According to r2SCAN-D4//PBE0-D3(BJ), the gas-phase reaction Zn(OMe)2 + HF → ZnF(OMe) + MeOH (remark: not checked against measurements; the saddle lies below the separated products; the reactants first form a complex; the barrier from the reactants' complex may be much higher) has a Δ‡H (one step, 298 K, from separated reactants) of -59.0 kJ/mol. At the RPBE on r2SCAN+rVV10 geometries level, single Cu atom on a suspended 1T-PtSe2 monolayer containing a single Pt vacancy (remark: not checked against measurements; may not be converged; a trap on the path costs more to leave; from below, a trap on the path costs more to leave; leaving the opening costs more; this method shows no barrier at that structure) shows a penetration barrier from above, relative to the landing site of -0.08 eV.